Within r2SCAN meta-GGA, the O–Pt complex (O_i–Pt_Si) in silicon (Si) (net magnetization 1 μB (q = +1), 0 μB (q = 0)) (remark: one charge would lose its carrier to a band; from an extrapolated curve; such barriers missed their lab check, and real ones can be far lower) is found to have a classical activation energy for electron capture at charge +1, from the CC diagram of 1.17 eV. Within harmonic transition-state theory on rev-vdW-DF2, SiH3N(CH3)2* → SiH2N(CH3)2* + H* on the Si-terminated tetragonal MoSi2(112) surface with 8.1 CO/nm² preadsorbed (slab area 1.24 × 10⁻¹⁴ cm² per cell) (remark: this method missed its lab check on clean surfaces' barriers; the surface itself rearranges; the layer rearranges into a lower form than its reference; the layer has a lower arrangement that the search missed; counts from the reactant's rearranged layer; the top may be too high, as its layer is in a higher form than the reactant's; may include a further rebuilding of the surface; only an estimate, as no saddle converged; may be too fast, as any rise to the separated fragments isn't counted) is found to have a log10(k1/s⁻¹), forward step, T = 200 °C of 1.1, a log10(k1/s⁻¹), forward step, T = 300 °C of 3.0 and a log10(k1/s⁻¹), forward step, T = 400 °C of 4.4. the reaction IrCp(CO)2* → IrCp(CO)* + CO* on Ir(111) precovered with 7.4 O per nm² (slab area 1.61 × 10⁻¹⁴ cm² per cell) was studied in optB88-vdW//rev-vdW-DF2 (remark: the same calculation in rev-vdW-DF2 missed its lab check on clean surfaces' barriers), where its forward activation barrier from the adsorbed reactant equals 0.04 eV and its apparent activation energy relative to the gas-phase reactant equals -2.25 eV. Within r2SCAN meta-GGA, a free-standing 1.05 nm diameter [010] nanowire of IrSi in Pnma (20 atoms per repeat, as Ir10Si10) (remark: not checked against measurements; magnetic here, unlike the bulk, perhaps spuriously) is found to have a formation energy per atom relative to the parent bulk crystal at 0 K of 0.880 eV per atom and a surface excess energy based on nominal area at 0 K of 2.62 J m⁻². Within r2SCAN-D4/SMD//B3LYP-D4, Si–Ge bond cleavage in Si(OH)2F-GeH3 (a cluster model of SiGe) by OH⁻ in aqueous solution (3 additional explicit water molecules, 1 M etchant, associative mechanism) (remark: this method missed its lab check; the change with temperature is unreliable; ωB97M-V's barriers for Ge and SiGe are far above those from measured etch rates) is found to have a log10 of the Eyring rate constant per bond (s⁻¹) at 80 °C and 1 M etchant of 5.4. Within r2SCAN meta-GGA, the Ge–F complex (Ge_Y–F_O) in cubic yttria in Ia-3 (-2 charge state, on the yttrium site with 6 oxygen neighbors between 2.25 and 2.33 Å) (remark: such values missed their lab check, which had only other elements) is found to have an Y 3d XPS binding energy shift from the pristine host (initial-state approximation, one atom 2.4 Å away from the defect center) of -0.39 eV, an Y 3d binding energy shift from the defect-free crystal in the initial-state approximation, for one atom 2.7 Å from the defect centre (lower value of 2 site types at this distance) of -0.41 eV, an initial-state Y 3d core-level binding energy shift relative to the pristine crystal for an atom 2.7 Å from the defect center (higher value of 2 inequivalent site types at that distance) of -0.23 eV, an Y 3d XPS binding energy shift from the pristine host (initial-state approximation, one atom 3.6 Å away from the defect center) of -0.58 eV, an Y 3d XPS binding energy shift from the pristine host (initial-state approximation, one atom 3.9 Å away from the defect center) of -0.53 eV and an Y 3d binding energy shift from the defect-free crystal in the initial-state approximation, for one atom 4.5 Å from the defect centre (lower value of 2 site types at this distance) of -0.77 eV. The O–Bi complex (O_i–Bi_Ge) in germanium (Ge) (net magnetization 1 μB (q = 0), 0 μB (q = -1)) was studied in HSE06 hybrid DFT (remark: one charge is never the lowest (negative U); the pair isn't bound at some charges; such barriers missed their lab check, and real ones can be far lower), where its Marcus activation energy for electron capture by the defect in charge state 0 equals 0.01 eV and its activation barrier for capture of a hole at charge -1, Marcus model equals 0.00 eV. O diffusion along the Σ11 (332)[1-10] symmetric tilt grain boundary in fcc Cu was studied in r2SCAN meta-GGA (remark: this method missed its lab check), where its Q = E_f + Em along [1-10] (E_f = 0 if no defect must form) equals 0.28 eV, its Q = E_f + Em along [11-3] (E_f = 0 if no defect must form) equals 1.24 eV, its activation energy in the easiest direction minus the bulk value equals -0.32 eV and its effective boundary activation energy with segregation, Qgb + E_seg, minus the bulk activation energy (lowest-Q direction) equals -1.31 eV. Within HSE06 hybrid DFT, Al-site Co (Co_Al) in ordered Ga0.875Al0.125As in F-43m (ordered alloy) is found to have a d_min(Co–As), q = 0 of 2.39 Å, a Co off-site displacement, q = 0 of 0.02 Å, a d_min(Co–As), q = -1 of 2.41 Å and a Co off-site displacement, q = -1 of 0.02 Å. Within ωB97M-V//r2SCAN+rVV10, the reaction La* + 3 Cl* + H(Me2amd)(g) → La vacancy + LaCl2(Me2amd)(g) + HCl(g) (Me2amd = N,N'-dimethylacetamidinate) at a top La atom (originally bonded to 8 Cl) on LaCl3 (10-10) (periodic surface cell, 1.96 nm² in area) (remark: r2SCAN+rVV10 missed its lab check on which materials etch) is found to have an overall reaction energy per atom removed of 5.55 eV. the aqueous cleavage of the Ge-Ge bond of GeH2(GeH3)-GeH3 (a cluster model of germanium) by HF (no further explicit waters, etchant at 1 mol/L, direct path with no adduct) was studied in r2SCAN-D4/SMD//B3LYP-D4 (remark: this method missed its lab check; the change with temperature is unreliable; ωB97M-V's barriers for Ge and SiGe are far above those from measured etch rates), where its log10 of the Eyring rate constant per bond (s⁻¹) at 80 °C and 1 M etchant equals -15.0. Within r2SCAN+rVV10 + harmonic transition-state theory on rescaled r2SCAN geometries and vibrations, Cl hopping between interstitial positions in dimolybdenum carbide (Mo2C) in Pbcn (parallel to [001], where diffusion is fastest) (remark: not checked against measurements; the lowest interstitial has a host atom off its site, which may take a high barrier to reach; in the undisturbed crystal it would dissolve less, bind to vacancies more strongly and perhaps move faster; the small cell strains the saddle, raising its energy; one saddle of the network is mostly a move of host atoms, with an assumed prefactor; most of the impurity would be trapped at vacancies, so a measured diffusivity would be lower; reaching this path from the most stable site may cost more) is found to have a base-10 logarithm of the diffusivity D (m²/s) at 100 °C of -15.5, a base-10 logarithm of the diffusivity D (m²/s) at 400 °C of -11.7, a base-10 logarithm of the diffusivity D (m²/s) at 800 °C of -9.9, an effective activation energy of diffusivity, −kB d(ln D)/d(1/T), at 400 °C of 0.64 eV and a log10 D0 (D0 in m²/s, T = 400 °C) of -6.9. A surface Ga atom (bonded to 5 O; 1.7 Å below the adsorbate-free surface's top heavy atom) beside reacted B2H6 (split into B2H5 (on O) and H (on Ga)) on bare (010) face of beta-Ga2O3 (coverage 0.73 × 10¹⁴ cm⁻²) was studied in HSE06 ΔSCF on r2SCAN+rVV10 geometries (remark: its lab check passed, but had no case like this; the surface is metastable, as it has a lower form; its calibration, in a metal, may not carry over; other products may be lower), where its Ga 2p3/2 core-level binding energy (CLBE, from the surface's pre-adsorption vacuum level, aligned to one measured peak) equals 1123.27 eV. Within r2SCAN meta-GGA, GaSb (F-43m) with C on 1.56% of the Sb sites (2.7×10²⁰ cm⁻³) (periodic array of neutral dopants, at the undoped r2SCAN+rVV10 lattice) (remark: the same calculation in HSE06 missed its lab check) is found to have a rigid-band optical mass change on switching on spin-orbit coupling (undoped host at the same hole concentration) of 24 %. a Si dangling bond (backed by two Si and one O) near the interface of SiO2 on Si(001) under 1.5% biaxial compression (0.7 Å into the Si from interface 2, total charge 0, reaction: Si• + H2 → Si-H + H) was studied in HSE06 hybrid DFT (remark: one path at one site in one model; the released atom ends up bonded, not free; this method missed its lab check), where its energy of the initial state with respect to the neutral dangling bond plus free H2 equals 0.63 eV, its energy of the transition state with respect to the neutral dangling bond plus free H2 equals 1.06 eV and its energy of the final state with respect to the neutral dangling bond plus free H2 equals 0.64 eV. Within HSE06 band edges on the r2SCAN+rVV10 line-up, a shorted capacitor of monoclinic (P21/c) Hf0.5Zr0.5O2 (001) between O-ended RuO2(100) electrodes (8 cation planes thick, ordered alloy, clamped to the polar phase's lattice, twofold axis a along the polar phase's long axis, rutile RuO2 strained to fit the film, abrupt single-domain model) (remark: this method missed its lab check) is found to have a conduction band offset from the electrode Fermi level, mean of both interfaces of 3.19 eV and a mean VBO of the two electrode interfaces (EF − EV) of 2.27 eV. Within r2SCAN meta-GGA, magnesium oxide (MgO) in Fm-3m (under uniaxial tension along [100], all other stress components relaxed) (remark: past the first instability in r2SCAN) is found to have a true stress σ at a tensile strain of 10% of 15.0 GPa. Within r2SCAN meta-GGA, In migration by the interstitial mechanism in TaN in P-6m2 is found to have a QB(In, TS) from Bader charge analysis of 0.28 e, a magnetic moment of In at the transition state of 0.04 μ_B, a V_rel (saddle point) of 28.7 Å3, a minimum In-N distance at the transition state of 1.98 Å and a minimum In-Ta distance at the transition state of 2.40 Å. F trapped at a vacancy of N in Ti2CN in I41/amd (F next to 6 Ti) was studied in r2SCAN meta-GGA, where its Bader charge on F equals -0.88 e and its volume of the F atom's Bader basin equals 10.1 Å3. the gas-phase protolysis Ta(CH3)2Cl3 + HCl → Ta(CH3)Cl4 + CH4 was studied in ωB97M-V//ωB97X-D3(BJ) (remark: this method missed its lab check on transition metals' reaction enthalpies), where its enthalpy change of the reaction at 298 K equals -137.4 kJ/mol, its Gibbs free energy of reaction at 100 °C and 1 bar equals -134.4 kJ/mol, its Gibbs free energy of reaction at 200 °C and 1 bar equals -133.2 kJ/mol, its Gibbs free energy of reaction at 300 °C and 1 bar equals -131.7 kJ/mol and its Gibbs free energy of reaction at 400 °C and 1 bar equals -130.1 kJ/mol. Within HSE06 hybrid DFT, the H–As complex (H_i–As_Si) in 4H-silicon carbide (at the k site of the Si sublattice, magnetization 0 μB (charge state +2) and 1 μB (charge state +1), metastable geometry in charge state +2) (remark: one charge is never the lowest (negative U); the pair isn't bound at some charges; the carrier changes its orbital on the way; one vibration describes it poorly; such barriers missed their lab check, and real ones can be far lower) is found to have a classical h⁺ capture barrier (CCD curve crossing, q_initial = +1) of 0.19 eV. An interstitial Pd atom (Pd_i) in rhombohedral LAO (lowest-energy structure on the migration pathway) was studied in r2SCAN meta-GGA (remark: rough, as the host's stress is far from linear; depends on the cell's size; not checked against measurements), where its minimum principal component of the elastic dipole tensor, charge state +2, Fermi level at the valence band maximum (positive for expansion) equals 19.6 eV, its intermediate principal double-force moment of the defect (elastic dipole, positive = expansive), charge +2, Fermi level at the top of the valence band equals 21.8 eV and its largest elastic dipole eigenvalue at charge +2, Fermi energy at the valence-band maximum (positive if the lattice expands) equals 39.0 eV. The Zn–F complex (Zn_Sn–F_O) in tetragonal rutile tin dioxide (lowest-energy configuration for each charge state) was studied in DD-r2SCAN (remark: not checked against measurements), where its relaxation volume for q = -1, EF at the VBM equals 1.6 Å3, its charge-state -1 relaxation volume, Fermi level pinned to the conduction band edge equals -7.0 Å3, its gradient of formation energy against tensile biaxial strain, (001) plane, charge -1, p-type limit (EF at VBM) equals -44 meV/% and its rate of change of formation energy with axial tensile strain, stress applied along [100] only, charge -1, electron chemical potential at the valence band maximum equals -9 meV/%. Within G0W0@ωB97X-D3(BJ)//ωB97X-D3(BJ), gaseous Cr(acac) (name: (acetylacetonato)chromium) (remark: not checked against measurements) is found to have an ionisation energy of occupied level 1, counted from the highest, degenerate levels grouped of 6.2 eV, an ionisation energy of occupied level 2, counted from the highest, degenerate levels grouped of 7.0 eV, an ionisation energy of occupied level 3, counted from the highest, degenerate levels grouped of 7.4 eV, an ionisation energy of occupied level 4, counted from the highest, degenerate levels grouped of 8.5 eV, an ionisation energy of occupied level 5, counted from the highest, degenerate levels grouped of 8.6 eV and an ionisation energy of occupied level 6, counted from the highest, degenerate levels grouped of 9.9 eV. An O atom (in O4Ru; bonded to Ru, and to C of the surface) of reacted RuO4 (turned into CH3O4Ru (with CH3 from the slab, on Si)) on α-cristobalite SiO2(101) with 4.9 Si-CH3 per nm² (coverage 0.61 per nm²) was studied in r2SCAN on r2SCAN+rVV10 geometries (remark: other products may be lower), where its ground-state QTAIM charge of O equals -0.87 e. Gold on the boron sublattice at the As-core 30° Shockley partial dislocation in boron arsenide (BAs) in F-43m (Burgers vector 1/6⟨112⟩, line along ⟨110⟩, glide plane (111), core structure: glide set, with its core atoms paired along the line, one defect per 13.5 Å of line) was studied in dielectric-dependent r2SCAN hybrid on r2SCAN geometries (remark: the same calculation in r2SCAN missed its lab check in Si), where its binding energy to the dislocation (positive = attractive) for a mid-gap Fermi level, charge state 0 at the core and -1 in the bulk equals 1.99 eV. Within r2SCAN+rVV10, ferroelectric orthorhombic ZrO2 (space group Pca21) with 1.56% of the anion sites occupied by N and 1.56% by F (polar–spacer layer exchange pathway, uniform ferroelectric switching in a Zr32O62NF supercell at zero stress) is found to have an average displacement of the anions with respect to the cations of 0.568 Å and an effective anion charge averaged over the switching path of -1.96 e. Within DD-RSH-CAM, an interstitial Au atom (Au_i) in cubic zinc sulphide (remark: a lower state may be missing; spin-orbit coupling matters here, and is left out; less sure for a partly filled d or f shell; a charge may not be stable; this method missed its lab check) is found to have a transition level ε(+1/0) measured from the VBM of 3.46 eV, a transition level ε(+1/0) measured down from the CBM of 0.63 eV, a transition level ε(0/-1) measured from the VBM of 3.64 eV and a transition level ε(0/-1) measured down from the CBM of 0.45 eV. an H interstitial near the SiO2/GaN(1-100) interface (2.1 Å from interface 1 in a-SiO2, bonded to 1 O for q = +1 and to 1 Ga for q = -1) was studied in TASK (remark: one site in one model; its depth differs with its charge; the same calculation in HSE06 missed its lab check), where its +1/-1 trap level above the GaN valence band edge equals 2.92 eV. (CH3)3CNH2* → CH3C(CH2)(CH3)NH2* + H* on acac-precovered Ru(0001) (2.5 acac/nm²) (1.59 nm² cell, acac: acetylacetonate) was studied in rev-vdW-DF2 (remark: this method missed its lab check on clean surfaces' barriers; any barrier to entering the layer is left out), where its apparent activation energy relative to the gas-phase reactant equals -0.45 eV. Within HSE06 hybrid DFT, the oxygen vacancy with added NH near the interface of orthorhombic Hf0.5Zr0.5O2(100) on amorphous SiO2 (within orthorhombic-phase Hf0.5Zr0.5O2 at a distance of 0.3 Å from interface 1) (remark: one site in one model; a metastable level; the passivant doesn't stay bonded at the defect; the defect moves or rebonds away from this site; includes a wider rearrangement of the stack; its depth differs with its charge; this method missed its lab check) is found to have an ε(+4/+3) − E_VBM (orthorhombic Hf0.5Zr0.5O2) of 1.99 eV. Within optB88-vdW//rev-vdW-DF2, the formation of CH3* and OH* from CH3OH* on molybdenum (110) precovered with C6H6 at an areal density of 1.7 × 10¹⁴ cm⁻² (slab area 1.75 × 10⁻¹⁴ cm² per cell) (remark: the same calculation in rev-vdW-DF2 missed its lab check on clean surfaces' barriers; the program warned about an electronic state; any barrier to entering the layer is left out) is found to have an apparent activation energy relative to the gas-phase reactant of 0.13 eV.